First-principles data

- Mg3B2N4 [#199], Li on the Mg site (Li_Mg): r²SCAN, against HSE06's band edges acceptor ionization energy ΔE_A from the valence band edge 1.86 eV, distance of the deepest charge transition level from the closer band edge 1.86 eV
- Cd3Sn2TeI4Br4 [#164], H interstitial (H_i): a hydrogen-like model (on r²SCAN+rVV10's band mass) (remark: a hydrogen-like estimate) acceptor ionization energy ΔE_A from the valence band edge 0.08 eV, distance of the deepest charge transition level from the closer band edge 0.08 eV
- RbLi4AsI2 [P4/mmm], Te on I's site: r²SCAN+rVV10, against HSE06's band edges acceptor ionization energy ΔE_A from the valence band edge 0.52 eV, distance of the deepest charge transition level from the closer band edge 0.52 eV
- LiPb3SiSe4I3 [#173], As on the Se site (As_Se): r²SCAN, against HSE06's band edges acceptor ionization energy ΔE_A from the valence band edge 0.94 eV, distance of the deepest charge transition level from the closer band edge 0.94 eV, classical carrier capture barrier ΔE_b 1.73 eV
- AlSi3C3N [P3m1], Zn on Al's site: r²SCAN, against HSE06's band edges acceptor ionization energy ΔE_A from the valence band edge 0.37 eV, distance of the deepest charge transition level from the closer band edge 0.37 eV, defect-related photoluminescence (PL) peak energy 2.40 eV, classical carrier capture barrier ΔE_b 3.80 eV
- Zn2AlVN4 [#7], Li on the Zn site (Li_Zn): r²SCAN, against HSE06's band edges acceptor ionization energy ΔE_A from the valence band edge 0.33 eV, distance of the deepest charge transition level from the closer band edge 0.33 eV
- Al5As3S3 [#26], Ge on the As site (Ge_As): r²SCAN+rVV10, against HSE06's band edges acceptor ionization energy ΔE_A from the valence band edge 0.92 eV, distance of the deepest charge transition level from the closer band edge 0.92 eV, acceptor PL peak energy 1.99 eV, classical carrier capture barrier ΔE_b 3.48 eV
- IrSbO3 [#148], Sn on the Sb site (Sn_Sb): r²SCAN+rVV10, against HSE06's band edges acceptor ionization energy ΔE_A from the valence band edge 0.19 eV, distance of the deepest charge transition level from the closer band edge 0.19 eV, acceptor PL peak energy 1.76 eV, classical carrier capture barrier ΔE_b 9.82 eV
- Mg9W12(OH)2S24Br16 [#143], P on the S site (P_S): r²SCAN+rVV10, against HSE06's band edges acceptor ionization energy ΔE_A from the valence band edge 0.42 eV, distance of the deepest charge transition level from the closer band edge 0.42 eV, classical carrier capture barrier ΔE_b 11.39 eV
- KNaGa2O4 [#82], Zn on the Ga site (Zn_Ga): r²SCAN, against HSE06's band edges acceptor ionization energy ΔE_A from the valence band edge 2.13 eV, distance of the deepest charge transition level from the closer band edge 2.13 eV
- CsLaZnTe3 [#63], Li on the Zn site (Li_Zn): r²SCAN, against HSE06's band edges acceptor ionization energy ΔE_A from the valence band edge 0.30 eV, distance of the deepest charge transition level from the closer band edge 0.30 eV
- Ge2O3 [#148], Ga on the Ge site (Ga_Ge): r²SCAN+rVV10, against HSE06's band edges (remark: relaxed again to a c axis 11% shorter than its try's) acceptor ionization energy ΔE_A from the valence band edge 0.68 eV, distance of the deepest charge transition level from the closer band edge 0.68 eV
- Cu2GaAlO4 [#164], N on the O site (N_O): r²SCAN, against HSE06's band edges acceptor ionization energy ΔE_A from the valence band edge 0.62 eV, distance of the deepest charge transition level from the closer band edge 0.62 eV, acceptor PL peak energy 2.07 eV, classical carrier capture barrier ΔE_b 5.48 eV
- GeSi7C8 [#156], B on the C site (B_C): r²SCAN+rVV10, against HSE06's band edges acceptor ionization energy ΔE_A from the valence band edge 0.83 eV, distance of the deepest charge transition level from the closer band edge 0.83 eV, acceptor PL peak energy 2.12 eV, classical carrier capture barrier ΔE_b 4.97 eV
- Li3La4ZnSbO4Te3 [#8], Ca on the La site (Ca_La): a hydrogen-like model (on r²SCAN's band mass) (remark: a hydrogen-like estimate) acceptor ionization energy ΔE_A from the valence band edge 0.02 eV, distance of the deepest charge transition level from the closer band edge 0.02 eV
- scandium molybdate (Sc2Mo3O12) [#167], H interstitial (H_i): r²SCAN, against HSE06's band edges acceptor ionization energy ΔE_A from the valence band edge 4.85 eV, H⁺ interstitial formation energy at the top of the valence band (chemical potential from H2 gas) -2.29 eV
- Ac2MgO4 [#139], Sr on the Ac site (Sr_Ac): r²SCAN, against HSE06's band edges acceptor ionization energy ΔE_A from the valence band edge 0.52 eV, distance of the deepest charge transition level from the closer band edge 0.52 eV
- K2PdSi5S12 [#125], P on the S site (P_S): r²SCAN, against HSE06's band edges acceptor ionization energy ΔE_A from the valence band edge 0.68 eV, distance of the deepest charge transition level from the closer band edge 0.68 eV, classical carrier capture barrier ΔE_b 2.40 eV
- Zn3BeTe4 [#31], N on the Te site (N_Te): a hydrogen-like model (on r²SCAN+rVV10's band mass) (remark: a hydrogen-like estimate) acceptor ionization energy ΔE_A from the valence band edge 0.06 eV, distance of the deepest charge transition level from the closer band edge 0.06 eV
- scheelite-type BaMoO4 [I41/a], interstitial H: r²SCAN, against HSE06's band edges acceptor ionization energy ΔE_A from the valence band edge 4.28 eV, H⁺ interstitial formation energy at the top of the valence band (chemical potential from H2 gas) -2.08 eV
- ZnBe2Te3 [#9], Sb on the Te site (Sb_Te): r²SCAN+rVV10, against HSE06's band edges acceptor ionization energy ΔE_A from the valence band edge 0.59 eV, distance of the deepest charge transition level from the closer band edge 0.59 eV
- LiAgSiS3 [#20], P on the S site (P_S): r²SCAN+rVV10, against HSE06's band edges acceptor ionization energy ΔE_A from the valence band edge 0.83 eV, distance of the deepest charge transition level from the closer band edge 0.83 eV, classical carrier capture barrier ΔE_b 2.27 eV
- ZrIBr2 [#5], H interstitial (H_i): r²SCAN+rVV10, against HSE06's band edges acceptor ionization energy ΔE_A from the valence band edge 0.99 eV, distance of the deepest charge transition level from the closer band edge 0.07 eV, defect formation energy of interstitial hydrogen in the +1 charge state for E_F at the top of the valence band 0.49 eV
- Sn2Ta2O7 [C2/c], N on O's site: r²SCAN+rVV10, against HSE06's band edges acceptor ionization energy ΔE_A from the valence band edge 0.74 eV, distance of the deepest charge transition level from the closer band edge 0.74 eV
- Mg2ZnTe3 [#58], Li on the Mg site (Li_Mg): r²SCAN+rVV10, against HSE06's band edges acceptor ionization energy ΔE_A from the valence band edge 0.56 eV, distance of the deepest charge transition level from the closer band edge 0.56 eV
- LiMgTeBr [#29], Se on the Br site (Se_Br): r²SCAN+rVV10, against HSE06's band edges acceptor ionization energy ΔE_A from the valence band edge 1.20 eV, distance of the deepest charge transition level from the closer band edge 1.20 eV, acceptor PL peak energy 1.75 eV, classical carrier capture barrier ΔE_b 0.96 eV
- Pb3LaRhTi3O12 [#146], Al on the Ti site (Al_Ti): r²SCAN, against HSE06's band edges acceptor ionization energy ΔE_A from the valence band edge 0.35 eV, distance of the deepest charge transition level from the closer band edge 0.35 eV, classical carrier capture barrier ΔE_b 2.53 eV
- Cd2Zn2PSe2I [#7], Li on the Zn site (Li_Zn): r²SCAN+rVV10, against HSE06's band edges acceptor ionization energy ΔE_A from the valence band edge 0.78 eV, distance of the deepest charge transition level from the closer band edge 0.78 eV
- Al2Mo3O12 [Pbcn], interstitial H: r²SCAN, against HSE06's band edges acceptor ionization energy ΔE_A from the valence band edge 4.77 eV, H⁺ interstitial formation energy at the top of the valence band (chemical potential from H2 gas) -2.19 eV
- Be4Se3S [#215], Li on the Be site (Li_Be): r²SCAN, against HSE06's band edges acceptor ionization energy ΔE_A from the valence band edge 0.69 eV, distance of the deepest charge transition level from the closer band edge 0.69 eV
- CuAl2VN4 [#31], Be on the Al site (Be_Al): a hydrogen-like model (on r²SCAN's band mass) (remark: a hydrogen-like estimate) acceptor ionization energy ΔE_A from the valence band edge 0.12 eV, distance of the deepest charge transition level from the closer band edge 0.12 eV
- RbGaO2 [#122], Mg on the Ga site (Mg_Ga): r²SCAN, against HSE06's band edges acceptor ionization energy ΔE_A from the valence band edge 1.68 eV, distance of the deepest charge transition level from the closer band edge 1.68 eV